Calculated properties

gaseous PtI4, name: platinum tetraiodide by binary-encounter-Bethe (BEB) theory on G0W0 levels//ωB97X-D3(BJ) (remark: not checked against measurements) → maximum total ionisation cross section by electron impact 29.1 Å², energy of the electron-impact ionisation cross-section maximum 56 eV
gaseous MoCl4(thf)2, name: tetrachlorobis(tetrahydrofuran)molybdenum by binary-encounter-Bethe (BEB) theory on G0W0 levels//ωB97X-D3(BJ) (remark: not checked against measurements) → maximum total ionisation cross section by electron impact 46.4 Å², energy of the electron-impact ionisation cross-section maximum 71 eV